Q: What does r2SCAN on HSE06 geometries give for the Sn-F pair (Sn_Si–F_i) in c-Si (charge 0, spin 1/2, about Cs symmetry, nucleus: Sn with 1 F at 2.20 Å and 3 Si at 2.51 Å, part of the defect and with the most spin) (remark: this charge is never the stable one; probably depends on the cell's size)?
A: The Voronoi atomic spin population ρ is 0.150 electrons.

Q: What does DD-PBE0 on HSE06 geometries give for the H-O pair (H_i–O_i) in 4H-SiC (P63mc) (4H polytype, charge 0, spin 1/2, about C1 symmetry, nucleus: Si with 3 C at 1.83 to 1.89 Å and 1 O at 1.87 Å, with the most spin) (remark: this charge is never the stable one)?
A: The Voronoi atomic spin population ρ is 0.197 electrons.